Simulation summary

formula, symmetry, case, functional, result
monoclinic Ti5O2 (001), C2/c, film thickness 13.4 Å, hybrid DFT (HSE06), DOS near E_F (about ±0.2 eV) 0.367 states/eV per atom
Sc3S2, R-3m, -, DFT (r2SCAN), DOS near E_F (about ±0.2 eV) 0.854 states/eV per atom
Hf3Zr2C5, I4/mmm, -, DFT (r2SCAN), DOS near E_F (about ±0.2 eV) 0.118 states/eV per atom
Ba3MgTaNbO9, P3m1, "neutral O vacancy (next to 1 Mg and 1 Ta), 30-atom cell", evGW@r²SCAN, computed widest gap in the density of states around E_F 2.396 eV